| Formula | Space group | Theory | Remark | Result |
|---|---|---|---|---|
| ordered Cs2S0.5Te0.5 | R-3m | TASK | doubtful | orientationally averaged effective hole mass (harmonic average) 3.118 m_e |
| Mg2Cd2S3Se | P3m1 | PBEsol | - | orientationally averaged effective hole mass (harmonic average) 0.427 m_e; G_Hill 16.49 GPa; Hill Young's modulus EH 45.04 GPa; single-crystal elastic constant C11 80.24 GPa; single-crystal elastic constant C12 47.89 GPa |
| Ca2MgS3 | Cc | r²SCAN | doubtful | orientationally averaged effective hole mass (harmonic average) 7.529 m_e |
| In3GaS2Te4 | P1 | r²SCAN | - | orientationally averaged effective hole mass (harmonic average) 0.442 m_e; highest phonon frequency at q = 0 for the cell used in the calculation 364.4 cm-1; Ga2STe2–In2STe2 mixing energy (Cc endmembers as reference) 2.092 meV/atom |
| BaMgCu2V2O8 | P-3 | PBEsol | - | orientationally averaged effective hole mass (harmonic average) 3.133 m_e; G_Hill 43.46 GPa; Hill Young's modulus EH 115.4 GPa; single-crystal elastic constant C11 187.3 GPa; single-crystal elastic constant C12 105.7 GPa |
| CaZn5O6 | C222 | PBEsol | - | orientationally averaged effective hole mass (harmonic average) 0.929 m_e; G_Hill 32.01 GPa; Hill Young's modulus EH 88.78 GPa; VRH Poisson's ratio 0.387; longitudinal sound velocity vl (polycrystalline) 5.819 km/s |
| ScBi2S4Br | C2/m | PBEsol | doubtful: it relaxed to a cell whose proportions differ from the given one's by over 8% | orientationally averaged effective hole mass (harmonic average) 0.863 m_e; G_Hill 27.25 GPa; Hill Young's modulus EH 67.82 GPa; VRH Poisson's ratio 0.244; longitudinal sound velocity vl (polycrystalline) 3.648 km/s |
| Tl2GeSeTe | P21/m | PBEsol | - | orientationally averaged effective hole mass (harmonic average) 0.298 m_e; G_Hill 10.41 GPa; Hill Young's modulus EH 26.61 GPa; VRH Poisson's ratio 0.278; longitudinal sound velocity vl (polycrystalline) 2.074 km/s |